We ran HSE06 on r²SCAN geometries on a Ga atom (bonded to 4 O; 3.94 Å from the defect) at an O vacancy with one H 2.5 Å away (charge -1; as H on metal; the missing O was bonded to 2 Ga and 1 Zn; the metals nearest to the vacant site are Ga at 1.4 Å, Zn at 1.6 Å, Ga at 2.9 Å, Ga at 3.4 Å and Zn at 3.4 Å) in non-crystalline In–Ga–Zn oxide with [In]:[Ga]:[Zn] = 2:3:1 (remark: such values missed their lab check; a learned potential made the glass; metals trap two of the electrons, and in HSE06 such forms are almost never as stable as charge +1; the sign means little, as η is near 1) and found that its ⁷¹Ga C_Q is -7.9 MHz.

When a Ga atom (bonded to 4 O; 3.61 Å from the defect) at an O vacancy holding one H (charge -1; as H on metal; the missing O was bonded to 2 Ga and 2 Zn; nearest metals Ga at 1.8 Å, Zn at 2.1 Å, Zn at 2.1 Å, Ga at 2.4 Å and Ga at 3.3 Å) in a-GaZnO (Ga:Zn = 2:1) is calculated with HSE06 on r²SCAN geometries (remark: such values missed their lab check; a learned potential made the glass; metals trap two of the electrons; includes a lasting rearrangement of the glass), the ⁷¹Ga C_Q is 23.6 MHz.

When a Ga atom (bonded to 5 O at 1.87 to 2.01 Å) in non-crystalline In–Ga–Zn oxide with [In]:[Ga]:[Zn] = 3:2:1 (melt-quench model no. 5, without defects) is calculated with HSE06 on r²SCAN geometries (remark: such values missed their lab check; a learned potential made the glass), the ⁷¹Ga C_Q is -11.6 MHz.

We ran HSE06 on r²SCAN geometries on a Ga atom (with a share of the trapped electrons; neighbours O at 1.89, 1.90 and 1.90 Å; nearest metal Ga at 2.44 Å; 3.6 Å from the defect) at interstitial H (charge -1; as a hydroxyl; nearest metals Ga at 2.4 Å, Ga at 2.5 Å, Ga at 2.6 Å, Ga at 2.6 Å and Ga at 2.9 Å) in non-crystalline Ga2O3 (remark: such values missed their lab check; a learned potential made the glass; metals trap two of the electrons; includes a lasting rearrangement of the glass) and found that its ⁷¹Ga C_Q is -28.7 MHz and its electric field gradient asymmetry parameter is 0.37.

We ran LAK on r²SCAN geometries on a Ga atom (bonded to 5 O; 3.07 Å from the defect) at interstitial H (charge +1; as a hydroxyl; nearest metals Ga at 2.4 Å, Ga at 2.4 Å, Ga at 3.0 Å, Ga at 3.1 Å and In at 3.4 Å) in a-InGaO (In:Ga = 1:2) (remark: such values missed their lab check; a learned potential made the glass) and found that its ⁷¹Ga C_Q is -24.8 MHz.

When a Ga atom (bonded to 4 O at 1.78 to 1.91 Å) in a-GaZnO (Ga:Zn = 5:1) (melt-quench model no. 4, without defects) is calculated with HSE06 on r²SCAN geometries (remark: such values missed their lab check; a learned potential made the glass), the ⁷¹Ga C_Q is -23.5 MHz.

We ran LAK on r²SCAN geometries on a Ga atom (bonded to 4 O; 3.40 Å from the defect) at an O vacancy holding one H (charge -1; as H on metal; the missing O was bonded to 1 In, 1 Ga and 1 Zn; nearest metals Zn at 1.7 Å, Ga at 1.9 Å, In at 2.6 Å, Ga at 3.0 Å and Ga at 3.4 Å) in non-crystalline In–Ga–Zn oxide with [In]:[Ga]:[Zn] = 1:2:1 (remark: such values missed their lab check; a learned potential made the glass; it may ionize in a larger cell; metals trap two of the electrons, and in HSE06 such forms are almost never as stable as charge +1) and found that its ⁷¹Ga C_Q is 8.6 MHz.

We ran r2SCAN on a Ga atom (bonded to 4 O; 3.46 Å from the defect) at an O vacancy holding two H (charge +2; as one H on metal and a hydroxyl; the missing O was bonded to 1 In and 2 Ga; nearest metals Ga at 1.8 Å, Ga at 1.9 Å, In at 2.5 Å, Ga at 3.2 Å and Ga at 3.6 Å) in a-InGaO (In:Ga = 1:5) (remark: such values missed their lab check; a learned potential made the glass) and found that its ⁷¹Ga C_Q is -14.1 MHz and its electric field gradient asymmetry parameter is 0.87.

When a Ga atom (bonded to 4 O at 1.83 to 1.90 Å) in a-InGaO (In:Ga = 2:1) (melt-quench model no. 3, without defects) is calculated with HSE06 on r²SCAN geometries (remark: such values missed their lab check; a learned potential made the glass), the ⁷¹Ga C_Q is -18.7 MHz.

We ran LAK on r²SCAN geometries on a Ga atom (bonded to 4 O; 2.85 Å from the defect) at interstitial H (charge +1; as a hydroxyl; nearest metals In at 2.4 Å, In at 2.6 Å, In at 2.7 Å, Ga at 2.8 Å and Ga at 2.8 Å) in amorphous In-Ga-Zn oxide (In:Ga:Zn = 4:1:1) (remark: such values missed their lab check; a learned potential made the glass; includes a lasting rearrangement of the glass) and found that its ⁷¹Ga C_Q is 16.9 MHz.

When a Ga atom (bonded to 5 O; 3.65 Å from the defect) at an O vacancy with one H 2.0 Å away (charge -1; as H on metal; the missing O was bonded to 1 In and 2 Ga; the metals nearest to the vacant site are Ga at 1.5 Å, In at 1.6 Å, Ga at 2.3 Å, Ga at 3.3 Å and Zn at 3.6 Å) in amorphous In-Ga-Zn oxide (In:Ga:Zn = 1:4:1) is calculated with LAK on r²SCAN geometries (remark: such values missed their lab check; a learned potential made the glass; metals trap two of the electrons, and in HSE06 such forms are almost never as stable as charge +1), the ⁷¹Ga C_Q is 23.6 MHz.

When a Ga atom (bonded to 5 O; 2.62 Å from the defect) at interstitial H (charge +1; as a hydroxyl; nearest metals Zn at 2.3 Å, Zn at 2.5 Å, Ga at 2.6 Å, Zn at 2.8 Å and Ga at 2.9 Å) in a-GaZnO (Ga:Zn = 1:2) is calculated with HSE06 on r²SCAN geometries (remark: such values missed their lab check; a learned potential made the glass; includes a lasting rearrangement of the glass; the sign means little, as η is near 1), the ⁷¹Ga C_Q is 11.3 MHz.

We ran HSE06 on r²SCAN geometries on a Ga atom (bonded to 4 O at 1.82 to 1.91 Å) (the 3rd highest in coupling of 3 such) in amorphous In-Ga oxide (In:Ga = 1:1) (defect-free, quenched sample 6) (remark: such values missed their lab check; a learned potential made the glass) and found that its ⁷¹Ga C_Q is -12.4 MHz.

We ran HSE06 on r²SCAN geometries on a Ga atom (bonded to 5 O; 3.35 Å from the defect) at an O vacancy holding one H (charge -1; as H on metal; the missing O was bonded to 1 Ga and 3 Zn; nearest metals Zn at 1.7 Å, Zn at 1.9 Å, Ga at 2.2 Å, Zn at 2.6 Å and Ga at 3.2 Å) in amorphous Ga-Zn oxide (Ga:Zn = 1:1) (remark: such values missed their lab check; a learned potential made the glass; metals trap two of the electrons; the sign means little, as η is near 1) and found that its ⁷¹Ga C_Q is 8.3 MHz.